Within WC, indium gallium yttrium nitride (InGa2Y3N6) (space group Amm2) (remark: doubtful: it includes the strain energy of another functional's geometry) is found to have a formation energy from the elements of -1.01 eV per atom.

C3H12TlN (space group R3m) (pressurized to 3 GPa) was studied in HSE06+D3, where its calculated Eg (direct) equals 5.960 eV and its hole effective mass mh* harmonically averaged over directions equals 1.060 m_e.

scandium gallium aluminum nitride (Sc3GaAl2N6) (space group Cm) (uniaxial [001] strain of -0.8%) was studied in PET-MAD-S 1.6+D3(BJ) (machine-learned potential), where its E_strain equals 0.653 meV atom⁻¹ and its σ (uniaxial, tension positive) equals -2.143 GPa.

Mg6SeS2Te3 (space group P31m) ((0001) plane strained biaxially by -0.5%) was studied in r²SCAN, where its calculated bandgap equals 2.19 eV.

Within rVV10, C5H3I2N (space group Fmm2) (pressurized to 1 GPa) is found to have a hole effective mass mh* harmonically averaged over directions of 0.857 m_e.

Hg2Be4Se3Te3 (space group P3m1) was studied in PET-OMat-S (machine-learned potential) (remark: without LO-TO splitting), where its highest Γ-point phonon frequency equals 547 1/cm.

Within HSE, RbZnCdBO3Cl2 (space group R3) (at 0.5 GPa) is found to have a calculated Eg (direct) of 5.348 eV.

Within r2SCAN+rVV10, C22H12O4 (space group P-1) is found to have an average volume per atom of 9.6 Å³ per atom.

Ti3Se (space group Cmcm) was studied in optB88-vdW (remark: doubtful: it includes the strain energy of another functional's geometry), where its formation energy from the elements equals -0.63 eV per atom.

Within revM06, S (sulphur) (space group P21/c) (+2% biaxial (010) strain at constant perpendicular cell length) is found to have a calculated bandgap of 5.02 eV. Experimentally, unstrained S (Fddd) has a band gap of 2.6 eV (300 K).

the Fe-Au-Co-Ni compound Fe3Au5CoNi (space group Pm) was studied in GGA-PBEsol, where its volumetric mass density equals 14.88 g/cm3, its mean nearest-neighbor separation equals 2.673 Å, its cell parameter a equals 6.090 Å, its cell parameter along the b axis equals 3.802 Å, its c-axis length equals 6.121 Å and its angle β between the conventional lattice vectors a and c equals 90.22 degrees.

CaTiO3 (calcium titanium oxide) (space group P4/mbm) was studied in N12-SX, where its calculated Eg (direct) equals 3.732 eV and its median energy of optical excitations equals 7.850 eV. As measured, CaTiO3 (orthorhombic perovskite, Pnma) has a smallest direct gap of 3.5 eV (Gamma-Gamma, approximate).

Within PBEsol+D3(BJ), C6H3Cl3 (space group C2/c) ((001) plane strained biaxially by -2.4%) is found to have an effective mass of electrons of 4.96 m_e.

the Co-Ni-Sn compound CoNi2Sn8 (space group P-1) was studied in r²SCAN, where its formation energy from the elements equals 0.05 eV per atom.

Within HSE, strontium niobium selenide (SrNb2Se6) (space group P-31m) is found to have a calculated Eg (direct) of 1.377 eV and a median energy of optical excitations of 2.962 eV.

anti-ThCr2Si2-type Gd2BiO2 (shear strain of +1.5% between the [100] and [001] directions) was studied in HSE, where its electronic density of states near the Fermi level (within about 0.2 eV) equals 0.104 states/eV per atom, its spin polarisation of the electronic states near the Fermi level equals -1.60 % and its maximum site-projected spin moment equals 6.925 μ_B.

Within r2SCAN+rVV10, Sn3HfS3Se5 (space group P3m1) (+2% biaxial strain in the (0001) plane) is found to have an average volume per atom of 25.5 Å³ per atom.

Within MACE-MPA-0 (machine-learned potential), scandium titanium lead nitride (ScTiPbN) (space group P-3m1) (P-3m1 configuration, 17% heteroatomic pairs) is found to have an average volume per atom of 16.6 Å³ per atom.

Ag2SiS3 (space group P21/c) (uniaxial [010] strain of +2%) was studied in r²SCAN, where its average volume per atom equals 21.5 Å³ per atom.

the Ta-Ti-Cr-Fe compound Ta4TiCrFe2 (space group P4/mmm) (cell parameters taken from Ta4TiNbFe2) was studied in GGA-PBEsol, where its calculated bandgap equals 0.00 eV.

the Rh-Fe compound Rh4Fe (space group R-3m) was studied in LDA, where its calculated bandgap equals 0.00 eV.

Within HSE, the Pt-Ag-Sn compound PtAg2Sn4 (space group C2/m) is found to have a wavenumber of the lowest-lying optical phonon at the Brillouin zone centre (negative if imaginary) of 50.16 1/cm.

CBr3F3Si (space group C2/m) was studied in rVV10, where its calculated bandgap equals 4.01 eV.

Within HSE06+D3(BJ), hafnium vanadium sulfide (HfVS4) (space group P-3m1) is found to have a net magnetic moment μ of 0.17 μB/atom.